First-principles data

SiH<sub>2</sub>I<sub>2</sub> adsorbed on clean cubic TaN(100) (distorted) (coverage 0.65 per nm², intact) was studied in rev-vdW-DF2 (remark: may include a relaxation of the slab itself; the thin slab distorts; the surface is metastable, as it has a lower form; at best metastable, as a reacted form is lower in r2SCAN+rVV10), where its d<sub>min</sub>(I_ads-Ta_surf) equals 2.93 Å.